First-principles data

BaSe2 (space group C2/c, no. 15)
functional: GW (G₀W₀@r2SCAN)
calculated E_gap: 2.21 eV

LaCu3In2 (space group Cmmm, no. 65)
functional: r2SCAN
calculated E_gap: 0.00 eV

Cs3YF7 (space group Cm)
functional: HSE06
calculated E_gap: 3.00 eV

Sr3Ni4Ir2As6 (space group Immm, no. 71)
functional: r2SCAN
calculated E_gap: 0.00 eV